* a regular Si-Si bond with added H near the interface of SiO2 on relaxed Si0.25Ge0.75(001), 0.7 Å into the Si0.25Ge0.75 from interface 2: HSE06 (remark: one site in one model; not checked against measurements) energy gained by binding H, relative to interstitial H 8.6 Å into Si$_{0.25}$Ge$_{0.75}$, for E$_F$ at the Si$_{0.25}$Ge$_{0.75}$ valence-band edge 0.53 eV
* amorphous Ga-Zn oxide (Ga:Zn = 2:1), O atom (bonded to 2 Ga and 1 Zn; 3.35 Å from the defect) at interstitial H (charge +1; as a hydroxyl; nearest metals Ga at 2.5 Å, Ga at 2.6 Å, Ga at 2.7 Å, Zn at 2.9 Å and Ga at 2.9 Å): HSE06 on r2SCAN geometries (remark: such values missed their lab check; a learned potential made the glass; includes a lasting rearrangement of the glass) ¹⁷O C_Q 5.39 MHz
* a-In–Ga–Zn–O with cation ratio In:Ga:Zn = 1:2:1, Ga atom (neighbours O at 1.82, 1.83 and 1.87 Å; H at 1.65 Å; nearest metal Ga at 3.07 Å; 1.65 Å from the defect) at interstitial H (charge -1; as H on metal; nearest metals Ga at 1.7 Å, In at 2.1 Å, Zn at 3.5 Å, Ga at 3.6 Å and Ga at 3.8 Å): r2SCAN ΔSCF (remark: not checked against measurements; a learned potential made the glass; usually not the lowest form at this charge; includes a lasting rearrangement of the glass; without the cell's charged background, about 0.2 eV higher per unit of positive charge) Ga 2p XPS binding energy shift vs. the mean over Ga atoms in the defect-free film -0.29 eV
* adsorbate-free wurtzite-structure ZnO(10$\bar{1}$0), ordered monolayer of the carboxylic acid C7H5F9O2 (R-COOH → RCOO* + H*, R = 1H,1H,2H,2H-perfluorohexyl, H* on a surface anion), 2.98 molecules/nm², 1 per cell: r2SCAN+rVV10 on rev-vdW-DF2 geometries (remark: not checked against measurements) reaction energy per molecule relative to the uncoated surface and gas-phase molecules (negative = favorable) -3.14 eV
* sphalerite zinc telluride, Cd at the Zn position (Cd$_{\mathrm{Zn}}$): HSE06 stable dopant charge state q (the only one) 0.00 e
* Zn_Hf defect near the interface between amorphous HfO$_2$ and the amorphous InGaZnO$_4$ beneath it, a-HfO$_2$ side, 0.5 Å from interface 2, site with 8 O nearest neighbors: HSE06 (remark: one site in one model; this method missed its lab check) A$_{iso}$(17O) of the atom with the highest spin population, q = +1 -83.5 MHz
* gaseous CrBr3, name: chromium tribromide: binary-encounter-Bethe (BEB) theory on G0W0 levels//ωB97X-D3(BJ) (remark: not checked against measurements) total EI cross section (100 eV) 15.0 Å², total EI cross section (200 eV) 11.7 Å², total EI cross section (500 eV) 6.78 Å², total EI cross section (1000 eV) 4.10 Å²
* monoclinic hafnia, Zr-Cu pair (Zr$_{\mathrm{Hf}}$–Cu$_{\mathrm{i}}$), charge 0, spin 1/2, about C1 symmetry, nucleus: O with 1 Cu at 1.95 Å and 3 Hf at 2.11 to 2.17 Å, 4.03 Å from the atom with the most spin: r2SCAN on HSE06 geometries (remark: this charge is never the stable one) C$_Q$(¹⁷O) -2.16 MHz, Voronoi atomic spin population ρ 0.060 electrons
* clean RuAl(110), etch step CH3Cl(g) → CH3 (on 1 Al and 2 Ru) + Cl (on 2 Ru) (CH3Cl breaking its C-Cl bond), A = 1.00 nm² per surface cell: r2SCAN+rVV10 (remark: its electronic state is in doubt; r2SCAN+rVV10's magnetism here may be an artefact) difference in zero-point vibrational energy between the product and the separated reactants -0.08 eV
* a-In–Ga–Zn–O with cation ratio In:Ga:Zn = 1:4:1, metal atom (of those within 4 Å) whose 1s level changes most at an O vacancy (charge +2): HSE06 ΔSCF on r2SCAN geometries (remark: not checked against measurements; a learned potential made the glass; most sites include a lasting rearrangement of the glass) Ga 2p XPS BE shift variability between sites where the probed atom is Ga (1 SD, n = 21) 0.45 eV, Zn 2p XPS BE shift variability between sites where the probed atom is Zn (1 SD, n = 8) 0.42 eV
* wurtzite gallium nitride, Ca-vacancy pair (Ca$_{\mathrm{Ga}}$–V$_{\mathrm{N}}$), lowest-energy structure taken separately for each charge: HSE06 (remark: not checked against measurements) lowest eigenvalue of the elastic dipole tensor in charge state +1, with the Fermi level at the VBM (positive for lattice expansion) 10.5 eV, P$_2$ (principal elastic dipole components ordered P$_1$ ≤ P$_2$ ≤ P$_3$, positive = expansive), q = +1, E$_F$ = E$_{VBM}$ 15.0 eV, P$_{max}$(q = +1, E$_F$ = E$_{VBM}$), largest eigenvalue of the elastic dipole tensor (positive = expansion) 16.6 eV
* O vacancy near the interface of HfO2/SiO2 on Si(001) (model 2), 1.6 Å into the amorphous SiO2 from interface 3, the second interface of SiO2 with HfO2, at a site bonded to 1 Hf + 2 Si, Fermi level at the VBM of Si, against O2 molecules: HSE06 (remark: one site in one model; not checked against measurements) formation energy of the +1 charge state 7.44 eV, formation energy of the 0 charge state 5.67 eV
* amorphous In-Ga oxide (In:Ga = 1:2), In atom (bonded to 5 O; to 6 O without the defect; 3.47 Å from the defect) at interstitial H (charge -1; as a hydroxyl; nearest metals Ga at 2.3 Å, Ga at 2.5 Å, Ga at 2.5 Å, Ga at 2.6 Å and In at 3.0 Å): r²SCAN (remark: not checked against measurements; a learned potential made the glass; metals trap two of the electrons, and in HSE06 such forms are almost never as stable as charge +1; includes a lasting rearrangement of the glass; without the cell's charged background, about 0.2 eV higher per unit of positive charge; with the core hole its sign may differ) In 1s binding energy shift without final-state effects, relative to the In average in the defect-free film -0.01 eV, initial-state chemical shift of the In 1s XPS binding energy from the same atom's defect-free value 0.14 eV
* single Na adatom on Si(100)-(2×1), with one OH and one H on each dimer, and every OH on the same side of the row: transition-state theory on PBEsol with r2SCAN+rVV10's prefactor (remark: the same calculation in r2SCAN+rVV10 missed its lab check on barriers; a lower route may have been missed) single-path hopping rate in the second most favorable direction at 25 °C 0.049 s⁻¹, single-path hopping rate in the second most favorable direction at 100 °C 28 s⁻¹, single-path hopping rate in the second most favorable direction at 250 °C 40000 s⁻¹, single-path hopping rate in the second most favorable direction at 400 °C 2.2e+06 s⁻¹
* p(2×2)-O/Ir(111) (0.25 ML, fcc hollow), Br atom (bonded to Ir of the surface) of adsorbed atomic Br, θ = 0.98 nm⁻²: r2SCAN on r2SCAN+rVV10 geometries initial-state Bader charge of Br (no core hole) -0.27 e, atoms-in-molecules (AIM) charge on Br with the core vacancy present and its charge counted 0.12 e, core-hole-induced increase in the adsorbate's Bader electron count (overestimates CT) 0.61
* clean rhenium (0001) surface, ordered monolayer of the carboxylic acid C5H10O2 (R-COOH → RCOO* + ½ H2, R = butyl), 5.08 molecules/nm², 1 per cell: r2SCAN+rVV10 on rev-vdW-DF2 geometries (remark: this kind of calculation missed its lab check; such changes were mostly too negative) change in work function after coating (Δφ) -1.95 eV